Simulation summary

[optB88-vdW//rev-vdW-DF2] dissociation of CO from adsorbed Rh(acac)(CO)₂, leaving Rh(acac)(CO)* and CO*, on Rh(211) with 5.6 Al per nm² precovered, 1.78 nm² cell, acac: acetylacetonate (remark: the same calculation in rev-vdW-DF2 missed its lab check on clean surfaces' barriers; it may split as it lands): intrinsic activation energy of the surface step, from the adsorbed reactant = 0.25 eV
[rev-vdW-DF2] elementary step N₂O* → N₂* + O* on PF₃-covered Ir(111) with 2.9 preadsorbed PF₃ per nm², lateral cell area: 1.03 nm² (remark: this method missed its lab check on clean surfaces' barriers): intrinsic activation energy of the surface step, from the adsorbed reactant = 0.10 eV, reverse activation barrier from the separately adsorbed products = 2.27 eV, Ea,app (from the gas-phase reactant) = -0.53 eV, ETS(covered) − ETS(clean), both relative to the gas phase = -0.01 eV
[rev-vdW-DF2] reaction Ni(iPr-dad)* → Ni* + iPr-dad* on Al-terminated NiAl(100), iPr-dad: 1,4-diisopropyl-1,4-diazabutadiene (remark: this method missed its lab check; the saddle has no imaginary mode on a rigid slab; the barrier may be too low, as DFT didn't follow the whole path; an earlier saddle may be higher): intrinsic activation energy of the surface step, from the adsorbed reactant = 0.77 eV
[optB88-vdW//rev-vdW-DF2] elementary step CH₃CH₂OH* → CH₃CHOH* + H* on (CH₃)₃CN-covered Mo(110) with 2.9 preadsorbed (CH₃)₃CN per nm², lateral cell area: 1.75 nm² (remark: the same calculation in rev-vdW-DF2 missed its lab check on clean surfaces' barriers): intrinsic activation energy of the surface step, from the adsorbed reactant = 0.83 eV, reverse activation barrier from the separately adsorbed products = 1.19 eV
[RPBE//rev-vdW-DF2] the reaction SiClF* → SiCl* + F* on Co/Si-terminated CoSi2(110): intrinsic activation energy of the surface step, from the adsorbed reactant = 0.69 eV
[optB88-vdW//rev-vdW-DF2] the reaction Ru(dmbd)(CO)3* → Ru(CH3C(CH)C(CH2)CH3)(CO)3* + H* on Ru(10-15) precovered with 11.8 H per nm², 1.69 nm² cell, dmbd: 2,3-dimethylbutadiene (remark: the same calculation in rev-vdW-DF2 missed its lab check on clean surfaces' barriers; an adsorbed state may be short-lived; it may split as it lands): intrinsic activation energy of the surface step, from the adsorbed reactant = 0.96 eV
[RPBE//rev-vdW-DF2] *SiF₃CH₃ → *SiF₂CH₃ + *F over Pt(111) (remark: the reactant is unbound in this method, so this means little): intrinsic activation energy of the surface step, from the adsorbed reactant = 1.65 eV
[r²SCAN+rVV10//rev-vdW-DF2] CH₃CH₂CH₂N(CH₃)CH₃_ads → CH₃CHCH₂N(CH₃)CH₃_ads + H_ads on aluminum-terminated Ni₂Al₃(101̄1) (remark: the same calculation in rev-vdW-DF2 missed its lab check): intrinsic activation energy of the surface step, from the adsorbed reactant = 1.03 eV, Ea,app (from the gas-phase reactant) = -0.20 eV
[optB88-vdW//rev-vdW-DF2] reaction Ru(acac)(CO)* → Ru(CO)* + acac* on Al/Ru-terminated RuAl(110), acac: acetylacetonate (remark: the same calculation in rev-vdW-DF2 missed its lab check; the saddle has no imaginary mode on a rigid slab): intrinsic activation energy of the surface step, from the adsorbed reactant = 0.74 eV
[r²SCAN+rVV10//rev-vdW-DF2] SiH₃N(CH₃)₂* dissociation to SiH₂N(CH₃)₂* + H* on the Ni/Si termination of NiSi(111), EtCp-precovered at 1.9 nm⁻², lateral cell area: 1.54 nm² (remark: the same calculation in rev-vdW-DF2 missed its lab check on clean surfaces' barriers; the saddle has no imaginary mode on a rigid slab; the saddle is mainly another motion than the bond's breaking): intrinsic activation energy of the surface step, from the adsorbed reactant = 0.10 eV
[RPBE//rev-vdW-DF2] SiH₂Cl₂* dissociation to SiH₂Cl* + Cl* on the Co/Si termination of CoSi(100), EtCp-precovered at 1.9 nm⁻², lateral cell area: 1.56 nm² (remark: it may split as it lands; the barrier may be too high, as the path starts above the reactants' lowest state): intrinsic activation energy of the surface step, from the adsorbed reactant = 0.45 eV
[optB88-vdW//rev-vdW-DF2] CH₃CC* → CH₂CC* + H* on Hf/N-terminated HfN(100) (remark: the same calculation in rev-vdW-DF2 missed its lab check): intrinsic activation energy of the surface step, from the adsorbed reactant = 1.06 eV